According to r2SCAN+rVV10//rev-vdW-DF2, CCN on the Si-terminated PtSi(011) surface (axes b < a < c) (remark: the same calculation in rev-vdW-DF2 missed its lab check) has an energy of formation from CH<sub>4</sub>(g), NH<sub>3</sub>(g) and H<sub>2</sub>(g) of 4.97 eV.

According to DD-PBE0, a peroxide defect formed by hole self-trapping (charge state +2) in low-density a-InGaZnO<sub>4</sub> (5.53 g/cm³) (on atoms within a few Å of an O site at the top of the valence band, originally bonded to Ga at 1.95 Å, Zn at 1.97 Å, Zn at 2.04 Å, Zn at 2.08 Å, Fermi level at the conduction band minimum, against the perfect film) (remark: a learned potential made the glass; not checked against measurements, and a related check on crystals missed; one site in one model) has a formation energy in charge state +2 of 4.03 eV.

According to HSE, the Cl_O defect in a-In-Ga-O (In/Ga = 3/1) (at an O site originally bonded to Ga at 1.84 Å, Ga at 1.88 Å, In at 2.18 Å, Fermi level at the conduction band minimum, against ½Cl2 and ½O2) (remark: a learned potential made the glass; not checked against measurements; one site in one model; the ion has left its site, so it's more like an interstitial near a neutral vacancy) has a formation energy in charge state -1 of 3.73 eV.

According to rev-vdW-DF2, CH<sub>3</sub>CCHCCH<sub>3</sub> on Al/Rh-terminated RhAl(110) (remark: this method missed its lab check) has a formation energy ΔE<sub>f</sub> with respect to gaseous CH<sub>4</sub> and H<sub>2</sub> of 4.71 eV.

According to optB88-vdW//rev-vdW-DF2, SiH3 adsorbed on Si-terminated C54-TiSi2(111) precovered with 15.4 Si per nm² (1.36 nm² cell) (remark: the same calculation in rev-vdW-DF2 missed its lab check on clean surfaces; the surface itself rearranges; the layer rearranges into a lower form than its reference; the layer is metastable) has a formation energy ΔE<sub>f</sub> with respect to gaseous SiH<sub>4</sub> and H<sub>2</sub> of -1.17 eV and a change in adsorption energy relative to the clean surface (positive = weaker binding) of -0.82 eV.

At the optB88-vdW//rev-vdW-DF2 level, CH3C(CH)NCHCHNC(CH3)CH3 adsorbed on Al/Ni-terminated NiAl(110) (remark: the same calculation in rev-vdW-DF2 missed its lab check) shows an energy of formation from CH<sub>4</sub>(g), NH<sub>3</sub>(g) and H<sub>2</sub>(g) of 7.94 eV.

According to RPBE//rev-vdW-DF2, CH<sub>2</sub>CHC on Ni/Si-terminated NiSi(111) (remark: the same calculation in rev-vdW-DF2 missed its lab check) has a formation energy ΔE<sub>f</sub> with respect to gaseous CH<sub>4</sub> and H<sub>2</sub> of 3.98 eV.

At the optB88-vdW//rev-vdW-DF2 level, CH3CH(CH3)CH2C(CH3)CH3 adsorbed on Ru(10-11) (remark: the same calculation in rev-vdW-DF2 missed its lab check) shows a formation energy ΔE<sub>f</sub> with respect to gaseous CH<sub>4</sub> and H<sub>2</sub> of 3.48 eV.

At the r2SCAN+rVV10//rev-vdW-DF2 level, (CH3)3CNH adsorbed on Si-terminated Mo3Si(110) (remark: the same calculation in rev-vdW-DF2 missed its lab check) shows an energy of formation from CH<sub>4</sub>(g), NH<sub>3</sub>(g) and H<sub>2</sub>(g) of 1.83 eV.

At the optB88-vdW//rev-vdW-DF2 level, the cyclic fragment cyclo[CCCHCHCH] on Ni-terminated δ-Ni<sub>2</sub>Si(100), indexed with b < a < c (remark: the same calculation in rev-vdW-DF2 missed its lab check) shows a formation energy ΔE<sub>f</sub> with respect to gaseous CH<sub>4</sub> and H<sub>2</sub> of 5.94 eV.

According to rev-vdW-DF2, CH<sub>2</sub>CCH on Co/Si-terminated CoSi<sub>2</sub>(110) (remark: this method missed its lab check) has a formation energy ΔE<sub>f</sub> with respect to gaseous CH<sub>4</sub> and H<sub>2</sub> of 3.12 eV.

At the r²SCAN level, the nitrogen-on-oxygen substitutional defect in amorphous indium-gallium-zinc oxide (In:Ga:Zn molar ratio of 2:3:1) (at an O site originally bonded to Ga at 1.83 Å, In at 2.01 Å, In at 2.33 Å, Fermi level at the conduction band minimum, against ½N2 and ½O2) (remark: a learned potential made the glass; not checked against measurements, and a related check on crystals missed; a single hole may be bound too weakly; one site in one model) shows a formation energy in charge state 0 of 4.41 eV.